- amorphous indium gallium zinc oxide with an atomic ratio of In:Ga:Zn = 3:2:1, O atom (bonded to 3 In and 1 Ga; 3.57 Å from the defect) at interstitial H (charge +1; as a hydroxyl; nearest metals Zn at 2.3 Å, Ga at 2.4 Å, In at 2.6 Å, Ga at 3.0 Å and In at 3.0 Å): r2SCAN meta-GGA (remark: not checked against measurements; a learned potential made the glass; without the cell's charged background, about 0.2 eV higher per unit of positive charge; with the core hole its sign may differ) initial-state O 1s binding-energy shift (relative to its element's mean in the defect-free film) -0.05 eV, initial-state O 1s binding-energy shift (relative to the same atom without the defect) -0.09 eV
- zinc blende AlN with Mg on 12.5% of the cation sites and Zr on 12.5% of the cation sites, stress-free, one quasi-random Al36Mg6Zr6N48 cell: DFT (PBEsol) (remark: not checked against measurements) energy relative to the wurtzite phase 38.9 meV per formula unit
- reaction H2O2* → 2 OH* on Mo(110) precovered with 1.1 PhMe per nm², lateral cell area: 1.75 nm²: harmonic transition-state theory on rev-vdW-DF2 (remark: this method missed its lab check on clean surfaces' barriers; a lower path, on which other bonds change too, may exist; no saddle, as the path falls straight to the products; may be too fast, as any rise to the separated fragments isn't counted; a reactant or product has no intact minimum) log10 of the backward rate constant in s⁻¹ (300 °C, per site at unit coverages) -30.6
- initially pristine α-MoO3(010) with HBr adsorbed at 1.5 nm⁻², reaction HBr(g) → HBr(surface, split or whole), A = 1.29 nm² per surface cell: RPBE//r2SCAN+rVV10 (remark: not checked against measurements; the slab may be too thin) mean reaction energy (from zero up to this coverage) 0.13 eV
- amorphous In-Ga-O with In:Ga = 2:1, In atom (bonded to 5 O; 3.80 Å from the defect) at interstitial H (charge -1; as H on metal; nearest metals In at 1.8 Å, In at 1.8 Å, Ga at 3.0 Å, Ga at 3.1 Å and In at 3.3 Å): HSE06 on r2SCAN geometries (remark: such values missed their lab check, which had only other elements; a learned potential made the glass; usually not the lowest form at this charge; the sign means little, as η is near 1) quadrupole coupling C_Q of ¹¹⁵In -300 MHz
- H/Si0.5Ge0.5(100)-(2×1) with two H per dimer (one on each atom), band of the rock of CH3 bonded to C (mixed with the rock of CH2 bonded to C and N; one mode per cell) at the reacting site after the step Si-H* + Hf(NEtMe)4 → Si-Hf(NEtMe)3* + HNEtMe, A_cell = 1.2 nm²: DFT (PBEsol) (remark: one random arrangement of the alloy; the product may have lower forms) harmonic wavenumber 762 cm-1
- zincblende InSb, Pd substitutional on In (PdIn): HSE06 hybrid DFT (remark: a further charge may be stable; this method missed its lab check) only stable charge 0.00 e
- C_O with added H near the a-HfO2/a-InGaZnO4 interface, distance from interface 2 into the amorphous InGaZnO4: 1.0 Å: HSE06 hybrid DFT (remark: one site in one model; the passivant doesn't stay bonded at the defect) net spin moment (charge state +6) 1 μB, largest Hirshfeld spin of one atom, on C (charge state +6) 0.50 μB
- hydroxylated MgO(111) with 13.1 bridging OH/nm², plus 8.7 adsorbed HCl/nm², A = 0.92 nm² per surface cell: r2SCAN+rVV10 (remark: a rebuilt layer, which a real surface needn't reach) mean Bader charge before the modification (surface O bonded to 1 H of the added atoms) -1.55 e, mean Bader charge after the modification (surface O bonded to 1 H of the added atoms) -1.42 e, mean length of the intact back bonds to Mg before the modification (surface O bonded to 1 H of the added atoms) 2.068 Å, mean length of the intact back bonds to Mg after the modification (surface O bonded to 1 H of the added atoms) 2.163 Å
- alpha-quartz SiO2 (space group P3221), F on O's site next to Hf on Si's site, charge 0, spin 1/2, about C1 symmetry: DD-PBE0 on HSE06 geometries (remark: this charge is never the stable one) net spin on all the F atoms 0.13 electrons, net spin on all the Hf atoms 0.15 electrons, net spin on all the O atoms 0.23 electrons, net spin on all the Si atoms 0.49 electrons
- the gas-phase protolysis Ta(OH)3F2 + H2O → Ta(OH)4F + HF: PW6B95-D3(BJ)//ωB97X-D3(BJ) (remark: the same calculation in ωB97M-V missed its lab check on transition metals' reaction enthalpies) reaction enthalpy at 298 K 37.8 kJ/mol
- F on O's site in amorphous InGaZnO4 of low density (4.75 g/cm³), mean over sites: HSE06 + transition-state theory with r2SCAN prefactors (remark: a learned potential made the glass; not checked against measurements; a lower hop is often missed; one hop doesn't show how mobile it is) log10 of the lowest-barrier hop's rate per second (charge +1, F moves to another place, at 100 °C) -8.6, log10 of the lowest-barrier hop's rate per second (charge +1, F moves to another place, at 250 °C) -2.3, log10 of the lowest-barrier hop's rate per second (charge +1, F moves to another place, at 400 °C) 1.2
- protolytic elimination of HF from PtF5I + HI to form PtF4I2 in the gas phase: transition-state theory with Eckart tunneling on ωB97M-V//ωB97X-D3(BJ) (remark: this method missed its lab check on rates; in ωB97M-V at 300 °C it's limited by collisions, so only an upper bound; a lower saddle may exist; one step's saddle wasn't found in DFT; overstated, as the saddle lies below the reactants; strong spin-orbit coupling is left out) log10 of the rate constant in cm³ molecule⁻¹ s⁻¹ (100 °C, high-pressure limit) -9.7, log10 of the rate constant in cm³ molecule⁻¹ s⁻¹ (200 °C, high-pressure limit) -9.6, log10 of the rate constant in cm³ molecule⁻¹ s⁻¹ (300 °C, high-pressure limit) -9.6, log10 of the rate constant in cm³ molecule⁻¹ s⁻¹ (400 °C, high-pressure limit) -9.5
- Ru(acac)2(CO)2* → Ru(acac)(CO)2* + acac* on Ru(0001) with 23.9 B nm⁻² preadsorbed, 1.59 nm² cell, acac: acetylacetonate: rev-vdW-DF2 (remark: this method missed its lab check on clean surfaces' barriers; the surface itself rearranges; the search may have missed a lower arrangement of the layer; only an estimate, as no saddle converged) activation barrier from the adsorbed reactant 1.83 eV, energy of the transition state relative to the gas-phase reactant -0.14 eV
- reaction Ti(CH3CH(CH3)O)4* → Ti(CH3CH(CH3)O)3* + CH3CH(CH3)O* on Si-terminated C54-TiSi2(111) precovered with 7.7 CH3 per nm², lateral cell area: 1.82 nm²: rev-vdW-DF2 (remark: the surface itself rearranges; the layer rearranges into a higher form than its reference, and a lower one may exist; a lower path, on which other bonds change too, may exist) Ti-O distance in the transition state (breaking bond) 2.12 Å, magnitude of the transition state's imaginary frequency (rigid slab) 42 cm-1, net Bader charge on the adsorbate in the transition state -0.24 e, zero-point correction to the forward barrier 0.04 eV
- hydroxylated m-HfO2(001) at a bridging OH coverage of 7.6 nm⁻², N atom (in C4H12HfN2; bonded to 2 C and Hf) of the adsorbed product of the step O-H* + O-Hf(NMe2)3* → (O)2Hf(NMe2)2* + HNMe2 (earlier: Hf(NMe2)4 binds at O-H and loses NMe2 as HNMe2), areal coverage of 0.95 per square nanometer: r2SCAN ΔSCF on r2SCAN+rVV10 geometries (remark: not checked against measurements; the product may have lower forms) core-level N 1s binding-energy shift (relative to N bonded to 2 C and Hf in gaseous Hf(NMe2)4) -0.05 eV, initial-state part of the N 1s shift (relative to N bonded to 2 C and Hf in gaseous Hf(NMe2)4) 0.76 eV, final-state (screening) part of the N 1s shift (relative to N bonded to 2 C and Hf in gaseous Hf(NMe2)4) -0.81 eV
- the aqueous cleavage of the Si-O bond of Si(OH)3-OTi(OH)3 (a cluster model of a silicate of Ti) by HF, 3 further explicit waters, etchant at 1 mol/L, associative path: r2SCAN-D4/SMD//B3LYP-D4 (remark: this method missed its lab check; includes the metal's uptake of water; the metal may hold too few waters; forms with a further bridge, which can be much lower, were left out) Gibbs energy of the reactant complex relative to the separated reactants (25 °C) -13.7 kJ/mol, Gibbs energy of the first transition state relative to the separated reactants (Si-F forms, 25 °C) 24.5 kJ/mol, Gibbs energy of the intermediate relative to the separated reactants (adduct, 25 °C) 0.5 kJ/mol, Gibbs energy of the second transition state relative to the separated reactants (Si-O breaks, 25 °C) 28.8 kJ/mol
- the gas-phase oxidative addition Ir(MeCp) + H2S → IrH(MeCp)(SH): PBE0-D3(BJ)//ωB97X-D3(BJ) (remark: the same calculation in ωB97M-V missed its lab check on activation energies; strong spin-orbit coupling is left out) activation enthalpy at 298 K (from separated reactants, singlet path) -133.2 kJ/mol
- isolated slab of 6 cation layers cleaved from bulk rutile TiO2 (P42/mnm) along the (110) plane, 2×1 cell with bare faces: 1 Zn substituted for Ti, 1 V_O, 38 Å² cell, dopant layer = 2nd cation layer from the surface: LDA on r2SCAN+rVV10 geometries (remark: not checked against measurements) solution energy (taking up wurtzite ZnO and giving off rutile TiO2) 1.780 eV per Zn, change on doping in the vacuum-level step (face near the dopants minus far face) 0.45 eV
- alpha-Al2O3, Pt substitutional on Al (PtAl), charge 0, spin 1/2, about C1 symmetry, nucleus: Pt with 6 O at 2.00 to 2.19 Å, part of the defect and with the most spin: r2SCAN on HSE06 geometries net spin on the atom (in its Voronoi cell) 0.608 electrons
- W (space group Pm-3n), La migration by the vacancy mechanism, on W's site, paired with a vacancy of W: optB86b-vdW on r2SCAN geometries (remark: not checked against measurements) migration barrier (along [010]) 5.22 eV, upper bound on the migration barrier (in all three dimensions) 5.73 eV, top of the highest hop in which the guest moves (above the lowest guest-vacancy pair) 5.22 eV, solute-vacancy binding energy (positive if they attract) 3.78 eV
- Si(100) 2×1 with both atoms of every dimer bearing one F, etch step (*Si)2(*SiF)SiF + HF(g) → (*Si)2SiF2 + *SiHF (HF breaking the Si-Si dimer bond), A = 1.18 nm² per surface cell: r2SCAN+rVV10 zero-point correction to the activation barrier (from the adsorbed state) -0.07 eV
- N transport along the coincidence interface of Cu(111) with SiO2(0001) (α-quartz, O-terminated), 4:1 lattice match, 0° rotation, strains of 2.8% and 2.8% in SiO2: DFT (PBEsol) (remark: the same calculation in r2SCAN missed its lab check; an idealized interface; some host atoms leave their sites in the lowest form) activation energy including any defect formation (along [-101]) 0.82 eV, activation energy including any defect formation (along [1-21]) 0.82 eV, activation energy in the easiest direction minus the bulk's -0.26 eV, activation energy in the easiest direction minus the bulk's, plus the segregation energy -0.95 eV
- polar orthorhombic (Pca21) HfO2 with Mg on 6.25% of the cation sites and Ta on 12.5% of the cation sites, no applied stress, one quasirandom Hf26Ta4Mg2O64 supercell, single-domain homogeneous reversal by way of the T phase (P4_2/nmc): r2SCAN+rVV10 (remark: the tetragonal structure is distorted) volume per cation site (at the transition state) 33.03 Å³, calculated band gap (at the transition state) 4.06 eV
- NH2* + O* → NH* + OH* over Al/Cu-terminated η2-CuAl(001), axes labelled so that b < c < a: optB88-vdW//rev-vdW-DF2 (remark: not checked against measurements) reaction energy (each species adsorbed separately) 0.80 eV
- amorphous indium gallium zinc oxide with an atomic ratio of In:Ga:Zn = 1:3:6, Zn atom (bonded to 4 O; 3.38 Å from the defect) at interstitial H (charge -1; as a hydroxyl; nearest metals Zn at 2.4 Å, Ga at 2.4 Å, Ga at 2.6 Å, Ga at 2.8 Å and Zn at 3.1 Å): r2SCAN meta-GGA (remark: such values missed their lab check; a learned potential made the glass; metals trap two of the electrons, and in HSE06 such forms are almost never as stable as charge +1) quadrupole coupling C_Q of ⁶⁷Zn -26.9 MHz, field-gradient asymmetry η 0.80
- WN (space group No. 221), Cr substitutional on W (CrW), Δμ_i ≤ 0 and vacancy E_f ≥ 0 as the only bounds on the rich limits, no limits from other compounds: r2SCAN meta-GGA (remark: not checked against measurements) solution energy (W-rich, Cr from bulk Cr) 0.50 eV, solution energy (N-rich, Cr from bulk Cr) -0.46 eV
- amorphous Ga-Zn-O with Ga:Zn = 5:1, Ga atom (bonded to 5 O; 3.93 Å from the defect) at an O vacancy (charge +2; the missing O was bonded to 2 Ga and 1 Zn; nearest metals Ga at 2.0 Å, Ga at 2.1 Å, Zn at 2.5 Å, Ga at 3.6 Å and Zn at 3.7 Å): LAK on r2SCAN geometries (remark: such values missed their lab check; a learned potential made the glass) quadrupole coupling C_Q of ⁷¹Ga 13.8 MHz
- Ni2Si (space group No. 62), Ga impurity, Δμ_i ≤ 0 and vacancy E_f ≥ 0 as the only bounds on the rich limits, no limits from other compounds: r2SCAN meta-GGA (remark: this method missed its lab check) equilibrium activation energy of diffusion by Ni vacancies, from its most stable site (Ni-rich) 4.88 eV, equilibrium activation energy of diffusion by Ni vacancies, from its most stable site (Si-rich) 1.72 eV
- reaction Al(N(CH3)2)3* + Ni(tmeda)Cl2* → Al(N(CH3)2)3Cl* + Ni(tmeda)Cl* on Al-terminated NiAl(100), tmeda: tetramethylethylenediamine: r2SCAN+rVV10//rev-vdW-DF2 (remark: this method puts whole depositions too far uphill) reaction energy (each species adsorbed separately) -0.12 eV
- Pd2Al3 (space group P-3m1), free-standing 0.58 nm diameter [2-1-10] nanowire, 7 atoms per repeat, as Al4Pd3, 300 K, current along the wire: PBEsol + non-self-consistent spin-orbit coupling on rescaled r2SCAN geometries (remark: not checked against measurements) ballistic conductance 4.07 G₀, ballistic conductance per cross-sectional area 1.20 ×10¹⁵ S/m², ratio to the bulk's ballistic conductance per area 2.16, ratio to the bulk's conductivity (at the same constant relaxation time) 1.49
- amorphous Ga-Zn-O with Ga:Zn = 2:1, H atom (neighbours Zn at 1.63 Å (which has 3 O), Zn at 1.67 Å (3 O); nearest O at 2.41 and 2.61 Å) at interstitial H (charge -1; as H on metal; nearest metals Zn at 1.6 Å, Zn at 1.7 Å, Zn at 2.8 Å, Ga at 3.0 Å and Zn at 3.1 Å): HSE06 on r2SCAN geometries (remark: such values missed their lab check, which had only other elements; a learned potential made the glass; usually not the lowest form at this charge) quadrupole coupling C_Q of ²H 0.080 MHz, field-gradient asymmetry η 0.28